First-principles data

Compound & Space group & Case & Functional & Remark & Result \\
\hline
SrB2PbO6 & R-3 & +1.5% biaxial strain parallel to (0001) & MACE-MPA-0 (machine-learned potential) & - & volume 13 Å^3/atom \\
Co2ZnGa & I4/mmm & - & HISS & - & calculated E_gap 0.0 eV \\
BS & P-3m1 & - & r2SCAN+D3(BJ) & - & volumetric mass density 2.583 g/cm³; average nearest-neighbor distance ⟨d_NN⟩ 1.820 Å; cell length a 3.044 Å; mean distance d_avg of the 3 nearest atoms from the S site 1.944 Å \\
Ag3P11 & Cm & -4.5% biaxial strain parallel to (001) & DFT (r2SCAN) & - & m_h* (harmonic average over directions) 0.343 m₀; mean in-plane normal stress in the tension-positive convention -6.327 GPa \\
FeCoPd4Ni5 & Cm & -3% biaxial strain parallel to (001) & SevenNet-0 (machine-learned potential) & - & strain energy 13.77 meV/atom; mean in-plane normal stress in the tension-positive convention -6.000 GPa \\
In & Im-3m & - & AM05 & - & electronic density of states near the Fermi level (within about 0.2 eV) 0.448 states/eV per atom; average electron speed at the Fermi level 15.29 10⁵ m/s; C11 42.29 GPa; C12 43.60 GPa; C44 12.35 GPa \\
C4N5Se3 & P-1 & - & HSE06+D3(BJ) & - & volume 14 Å^3/atom \\
WRuNi2 & I4/mmm & - & PET-OMat-S (machine-learned potential) & without LO-TO splitting & top zone-centre optical mode 236 cm-1 \\
GaSb3P3As & Pm & - & PBEsol+SOC & - & electronic density of states near the Fermi level (within about 0.2 eV) 0.283 states/eV per atom \\
Co4Pt5 & I4/mmm & - & PET-OMat-S (machine-learned potential) & - & heat of formation -0.1 eV atom⁻¹ \\
Sc2Fe2CSn2 & C2/m & FM & DFT (LDA) & - & electronic density of states near the Fermi level (within about 0.4 eV) 0.801 states/eV per atom; spin polarisation near the Fermi level -0.14 %; largest on-site spin moment 1.817 μ_B \\
Ca3SnO5 & I4/mcm & - & SevenNet-0 (machine-learned potential) & - & volume 15 Å^3/atom \\